Calculated properties

Al/Gd co-doped Hf<sub>0.5</sub>Zr<sub>0.5</sub>O<sub>2</sub> (6.25/6.25 cat.%, antipolar o-phase, Pbca) with 3.12% of its O sites vacant for charge balance, σ = 0, single SQS configuration, Hf<sub>14</sub>Zr<sub>14</sub>Al<sub>2</sub>Gd<sub>2</sub>O<sub>62</sub>
functional: r2SCAN+rVV10
remark: not checked against measurements
shortest pseudocubic lattice parameter: 5.044 angstrom
middle pseudocubic lattice parameter: 5.071 angstrom
longest pseudocubic axis: 5.203 angstrom

CF<sub>2</sub> on the bare TaC(100) surface, molecular adsorption, coverage 0.78 nm⁻²
functional: rev-vdW-DF2
remark: at best metastable, as a reacted form is lower in r2SCAN+rVV10
shortest bond length between an C atom of the adsorbate and an Ta atom of the surface: 2.15 angstrom

MoO<sub>2</sub>Cl<sub>2</sub>* on Mo<sub>3</sub>Si(110) (Si-terminated) with 7.4 Cl per nm² pre-adsorbed, simulation cell of 1.35 nm² in the surface plane
functional: rev-vdW-DF2
remark: this method missed its lab check on clean surfaces; the layer rearranges into a higher form than its reference, and a lower one may exist
energy of adsorption (negative = exothermic): -1.01 eV

Si dangling bond (three O back bonds) near the SiO<sub>2</sub>/Si(001) interface (model 4), 3.3 Å into the amorphous SiO2 from interface 1, total charge 0, reaction: Si• + H2O → Si-OH + H
functional: DFT (r2SCAN)
remark: one path at one site in one model; the bonds that change differ from those named; a higher saddle may be missing; only one step of a longer route, starting from an intermediate; not checked against measurements
apparent activation energy relative to the separated neutral dangling bond and gas-phase H<sub>2</sub>O: -0.05 eV

an O vacancy near the interface of amorphous HfO2 on amorphous SiO2 (model 2), 1.2 Å into the amorphous SiO2 from interface 1, total charge 0, reaction: Si-Si + H2 → Si-H + H-Si
functional: r2SCAN+rVV10 + transition-state theory with a kT/h prefactor
remark: one path at one site in one model; an end point may not be fully relaxed; may include a change elsewhere in the stack; not checked against measurements
log10 of the ZPE-corrected forward rate constant in s⁻¹ at 125 °C: -18.8
log10 of the ZPE-corrected forward rate constant in s⁻¹ at 400 °C: -5.6

step Rh(acac)3* → Rh(CH<sub>3</sub>C(O)CHC(CH<sub>2</sub>)O)(acac)2* + H* on the (211) face of rhodium precovered by 4.5 Si atoms per nm², 1.78 nm² cell, acac: acetylacetonate
functional: harmonic transition-state theory on rev-vdW-DF2
remark: this method missed its lab check on clean surfaces' barriers; may be too fast, as any rise to the separated fragments isn't counted
decadic logarithm of the forward rate coefficient in s⁻¹ at 200 °C: 8.5
decadic logarithm of the forward rate coefficient in s⁻¹ at 300 °C: 9.3
decadic logarithm of the forward rate coefficient in s⁻¹ at 400 °C: 9.8
log10 γ at 300 °C, γ = reaction probability per gas-surface collision: 0.0

hydroxylated β-Ga<sub>2</sub>O<sub>3</sub>(010) surface with 5.8 terminal and 5.8 bridging OH groups per nm², surface Ga atom (bonded to 5 O, and to N of the adsorbate; 1.7 Å below the adsorbate-free surface's top heavy atom) beside the adsorbed product of the step O-H* + Zr(NMe2)4 → O-Zr(NMe2)3* + HNMe2, surface concentration Γ = 0.73 nm⁻²
functional: PBEsol ΔSCF on r2SCAN+rVV10 geometries
remark: its lab check passed, but had no case like this; its calibration, in a metal, may not carry over; the product may have lower forms
Ga 2p3/2 BE (vs. E<sub>vac</sub> of the adsorbate-free surface, one-point calibration to experiment): 1121.81 eV

amorphous indium gallium zinc oxide with an atomic ratio of In:Ga:Zn = 10:1:1, O atom (bonded to 3 In and 1 Zn; 2.46 Å from the defect) at an O vacancy (charge +2; the missing O was bonded to 3 In and 1 Zn; nearest metals In at 2.0 Å, Zn at 2.2 Å, In at 2.2 Å, In at 2.9 Å and Zn at 3.1 Å)
functional: HSE06 on r2SCAN geometries
remark: such values missed their lab check; a learned potential made the glass; includes a lasting rearrangement of the glass
¹⁷O quadrupole coupling constant (C_Q): 3.63 MHz

decomposition of chemisorbed or physisorbed NH<sub>3</sub> to surface-bound NH<sub>2</sub> and H on Si/Ti-terminated Ti<sub>5</sub>Si<sub>3</sub>(0001)
functional: r2SCAN+rVV10//rev-vdW-DF2
remark: the same calculation in rev-vdW-DF2 missed its lab check; run without spin, with rev-vdW-DF2's change with spin added; the program warned about an electronic state
energy barrier for the surface reaction from the adsorbed initial state: 0.74 eV
E<sub>TS</sub> − E(gas-phase reactant): -0.63 eV

WC (tungsten carbide) [P-6m2], Au interstitial migration
functional: PBEsol on r2SCAN geometries
remark: not checked against measurements
migration energy in the (001) plane: 2.55 eV
E<sub>m</sub> (3D), upper bound: 4.58 eV
transition-state solution energy of Au, highest saddle, vs. elemental bulk Au: 15.72 eV
energy of the true interstitial relative to the lowest-energy configuration, in which it occupies a host site: 1.30 eV
diffusion barrier between interstitial sites, excluding paths that rest on a host atom's site: 4.84 eV

amorphous indium gallium zinc oxide with an atomic ratio of In:Ga:Zn = 1:4:1, O atom (neighbours Ga at 1.82 Å (which has 4 O), Ga at 1.90 Å (5 O), Ga at 1.96 Å (5 O); 2.24 Å from the defect) at an O vacancy holding one H (charge +1; as H on metal; the missing O was bonded to 1 In and 3 Ga; nearest metals Ga at 1.9 Å, Ga at 2.1 Å, Ga at 2.5 Å, In at 2.5 Å and Ga at 3.2 Å)
functional: LAK ΔSCF on r2SCAN geometries
remark: not checked against measurements; a learned potential made the glass; without the cell's charged background, about 0.2 eV higher per unit of positive charge
O 1s core-level shift (CLS) from the mean O binding energy in the pristine film: 0.18 eV

m-zirconia, defect pair of Cl incorporated on the O sublattice and Ta incorporated on the Zr sublattice (Cl<sub>O</sub>–Ta<sub>Zr</sub>), charge -1, spin 1/2, on the O site with 3 Zr at a mean 2.09 Å, about C1 symmetry, nucleus: Zr with 6 O at 2.03 to 2.26 Å and 1 Cl at 2.60 Å, 3.64 Å from the atom with the most spin
functional: PBEsol on HSE06 geometries
remark: not checked against measurements; this charge is never the stable one; the sign means little, as η is near 1
C<sub>Q</sub>(⁹¹Zr): 36.1 MHz

magnesium and tungsten co-doped Hf<sub>0.5</sub>Zr<sub>0.5</sub>O<sub>2</sub>, monoclinic P21/c polymorph, 6.25% and 6.25% of cation sites respectively, σ = 0, single SQS configuration, Hf<sub>14</sub>Zr<sub>14</sub>Mg<sub>2</sub>W<sub>2</sub>O<sub>64</sub>
functional: r2SCAN+rVV10
remark: not checked against measurements
energy relative to the polar o-phase (Pca2_1): -32.9 meV per formula unit

interstitial O at the coincidence interface of C54 TiSi2(001) with N-terminated TiN(111), most stable interstitial site, one solute atom per 1.38 nm², matched at 7:19 surface cells, rotated by 4.2°, TiN strained by -3.1% and -3.6%, with a the shortest axis and c the longest
functional: DFT (r2SCAN)
remark: not checked against measurements; an idealized interface, with no sites tried inside the TiN
segregation energy relative to an interstitial site in bulk TiSi<sub>2</sub> (negative = favourable): -2.60 eV

rutile titanium dioxide [P4<sub>2</sub>/mnm], Re incorporated on the Ti sublattice (Re<sub>Ti</sub>), total magnetic moment 2 μB for q = +1 and 3 μB for q = 0, metastable configuration at q = +1
functional: DFT (r2SCAN)
remark: depends on the cell's size; the host also self-traps holes; such values missed their lab check
FWHM at 0 K of the luminescence from hole capture by a centre of charge 0: 0.44 eV

ScF3(100) at its fivefold site, ligand transfer F* + SiCl3(CH3) → Cl* + SiFCl2(CH3), which hands Cl to a top Sc atom (originally bonded to 5 F), 1.62 nm² cell
functional: HSE06-D3(BJ)//r2SCAN+rVV10
remark: r2SCAN+rVV10 missed its lab check on barriers; a more strongly bound state lies off this path; the barrier may be largely the molecule's release from another site
overall activation energy with desorption included, taken as the largest climb from any state to a later one: 0.53 eV

Ti2AlC [P63/mmc], interstitial P, under 1 bar of P2, if no compound forms
functional: RPBE on rescaled r2SCAN geometries
remark: not checked against measurements; beyond the dilute limit, so only a formal value
log10 of the equilibrium concentration of dissolved P in atoms per host atom at 100 °C: 6.8
log10 of the equilibrium concentration of dissolved P in atoms per host atom at 400 °C: 1.6
log10 of the equilibrium concentration of dissolved P in atoms per host atom at 800 °C: -0.7

a shorted capacitor of polar (Pca21) HfO2 (111) between Ru(0001) electrodes, 6 cation planes thick, hcp Ru strained to fit the film, abrupt single-domain model, polarization counted from cubic fluorite, with 1/2 H added for each outermost cation at its top interface, at the bottom electrode
functional: TASK on r2SCAN+rVV10 geometries
remark: the same calculation in r2SCAN+rVV10 missed its lab check; includes any change in the interface's bonding
switching-induced shift of the electron injection barrier (P away from minus toward the electrode): -0.24 eV

amorphous SiOCN network in which 11% of the atoms are hydrogen (simulation cell Si<sub>40</sub>O<sub>40</sub>N<sub>18</sub>C<sub>10</sub>H<sub>14</sub>), reaction Si-C + H2S → Si-SH + H-C of one molecule with one Si-C bond, representative 1.88 Å bond, attacked Si with 2 O, 1 N and 1 C neighbours, leaving C with 4 Si neighbours at 105°, 111° and 122° to the bond
functional: transition-state theory on r2SCAN+rVV10
remark: not checked against measurements; the glass is a bond-switching model; may be several orders of magnitude too high; no tunnelling or back reaction
base-10 logarithm of the unimolecular rate constant in s⁻¹ for reaction of the pre-reactive complex at 25 °C: -34.9
decadic logarithm of the rate in s⁻¹, normalised per bond, with the dissolved molecules in equilibrium with 1 bar of gas at 25 °C: -36.4

vacuum-separated ZrO<sub>2</sub> (101) slab containing 6 cation planes and constructed from the tetragonal structure (space group P42/nmc), bare slab with 2 In replacing Zr in the second cation layer and 1 oxygen vacancy per 45 Å² in-plane cell, indices in the 3.6 × 3.6 × 5.2 Å basis
functional: one-shot HSE06 on r2SCAN+rVV10 orbitals and geometries
remark: not checked against measurements
ΔE<sub>sol</sub> per In, C-type In<sub>2</sub>O<sub>3</sub> → m-ZrO<sub>2</sub>: 0.200 eV per In

splitting of surface-bound N<sub>2</sub>H<sub>4</sub> into 2 surface-bound NH<sub>2</sub> fragments on molybdenum(110) with a pre-existing chlorine coverage of 5.3 atoms per nm², simulation cell of 1.12 nm² in the surface plane
functional: harmonic transition-state theory on r2SCAN+rVV10//rev-vdW-DF2
remark: the same calculation in rev-vdW-DF2 missed its lab check on clean surfaces' barriers; the layer rearranges into a higher form than its reference, and a lower one may exist; any barrier to entering the layer is left out
log10 γ (reaction probability per gas-phase collision with the surface, no blocking by the layer, 300 °C): 0.0

reaction Ru(EtCp)(dmpd)* + O* → Ru(EtCp)* + CH3C(CH2)CHC(CH3)CH2O* on Ru(10-11), dmpd: 2,4-dimethylpentadienyl
functional: optB88-vdW//rev-vdW-DF2
remark: the same calculation in rev-vdW-DF2 missed its lab check; only an estimate, as no saddle converged
energy barrier measured from the isolated adsorbed reactants: 0.48 eV

gaseous SbCl3(py)⁺, doublet, cation of: trichloro(pyridine)antimony
functional: ωB97X-D3(BJ)
zero-point energy E<sub>ZP</sub>: 2.611 eV

Si (silicon), defect pair of Pt at a substitutional site and Zn at a substitutional site (Pt<sub>Si</sub>–Zn<sub>Si</sub>), charge -1, spin 1/2, about Cs symmetry, nucleus: Si with 3 Si at 2.33 to 2.35 Å and 1 Zn at 2.35 Å, 3.9 Å from the atom with the most spin
functional: hybrid DFT (HSE06)
remark: sensitive to the k-mesh; rough, as it's sensitive to the k-mesh; the isotropic part lacks core polarization
A<sub>iso</sub>(²⁹Si): -55.4 MHz
b(²⁹Si) (A∥ = a + 2b): -7.76 MHz

a-SiO<sub>2</sub> with 1.4 free OH/nm², one impact of a neutral 50 eV Ar atom, incident at 55° from the normal, on a line that passes 1.36 Å from O 3.6 Å below the top and 1.60 Å from O 4.2 Å below the top, slab at 0 K, depths below the host's highest atom, negative above it
functional: r2SCAN molecular dynamics
remark: the total energy wasn't well conserved; one trajectory, not a mean; a learned potential made the glass
slab kinetic energy at 26 fs: 0.08 eV
slab kinetic energy at 30.2 fs: 0.08 eV
slab kinetic energy at 55.5 fs: 0.81 eV
slab kinetic energy at 74.7 fs: 12.87 eV
slab kinetic energy at 85.9 fs: 26.02 eV
slab kinetic energy at 301.3 fs: 11.71 eV

Pbcn-Hf<sub>0.5</sub>Zr<sub>0.5</sub>O<sub>2</sub> containing 3.12 at.% Al (cation basis) and 1.56 at.% H (anion basis), σ = 0, single SQS configuration, Zr<sub>16</sub>Hf<sub>15</sub>AlO<sub>63</sub>H
functional: HSE06 on r2SCAN+rVV10 geometries
remark: not checked against measurements
energy relative to the polar o-phase (Pca2_1): 18.0 meV per formula unit

Ta5N6 [P63/mcm], Si on Ta's site, the lowest of the inequivalent sites
functional: optB86b-vdW on r2SCAN geometries
remark: not checked against measurements
solution energy of Si relative to bulk Si and bulk Ta: 1.93 eV

near-surface F out-diffusion in tetragonal MoSi<sub>2</sub>(112) (Si-terminated), F_sub → F_ads between lowest-energy sites, starting depth ≤ 2.15 Å, weakest-bound of 8 adatoms per cell (9.7 nm⁻²), the rest coadsorbed
functional: RPBE + harmonic transition-state theory on rescaled rev-vdW-DF2 geometries and vibrations
remark: not checked against measurements; a whole plane shifted sideways, so it may depend on the slab's size; a lower route may have been missed; rough, as the saddle is mainly a motion of other atoms
log₁₀(k/s⁻¹) at 200 °C: 6.8
log₁₀(k/s⁻¹) at 300 °C: 7.9
log₁₀(k/s⁻¹) at 400 °C: 8.7

individual Pt atom on an uncovered InAs(110) substrate
functional: DFT (PBEsol)
remark: the same calculation in r2SCAN+rVV10 missed its lab check on metal adatoms; the adatom is metastable, as it's lower once it enters or rearranges the surface
adsorption energy relative to the free atom (negative = bound): -5.425 eV

a single B adatom on Pt(111)
functional: DFT (PBEsol)
remark: the same calculation in r2SCAN+rVV10 missed its lab check on barriers
ΔE<sub>hop</sub>, easy direction: 0.520 eV

ordered Hf<sub>0.5</sub>Zr<sub>0.5</sub>O<sub>2</sub> [Pc], defect pair of La incorporated on the Zr sublattice and interstitial H (La<sub>Zr</sub>–H<sub>i</sub>), polar orthorhombic phase, Hf and Zr in alternate (001) planes, charge -1, spin 1/2, about C1 symmetry, nucleus: La with 8 O at 2.21 to 2.93 Å and 1 H at 2.94 Å, part of the defect, 4.03 Å from the atom with the most spin
functional: hybrid DFT (HSE06)
remark: hardly checked against measurements for such a metal; this charge is never the stable one; the isotropic part lacks core polarization
eigenvalue of the ¹³⁹La hyperfine interaction tensor with the smallest absolute value: -1.31 MHz
principal ¹³⁹La hyperfine coupling of second-largest magnitude: -1.65 MHz
largest-magnitude principal value of the ¹³⁹La hyperfine tensor: -1.93 MHz

GaSb (gallium antimonide) [F-43m], Ga-site B at the 30° Sb-core Shockley partial, Burgers vector 1/6⟨112⟩, line along ⟨110⟩, glide plane (111), core structure: glide set, with its core atoms paired along the line, one defect per 17.3 Å of line
functional: HSE06 on r2SCAN geometries
remark: the same calculation in r2SCAN missed its lab check in Si; an electronic state is unsure
defect–dislocation binding energy for q = 0, positive for attraction: 0.27 eV